Computed values

* ilmenite-type ZnGeO3 in R-3: HSE06 CBM effective mass 0.27 mₑ